monoclinic InGaSe3 [C2/m] by r2SCAN => average distance from the Se site to its first coordination shell 2.618 Å
hexagonal ordered Si1.5Ge1.5N4 [P-6] by r2SCAN (remark: doubtful) => direction-averaged hole mass mh (harmonic mean) 4.432 mₑ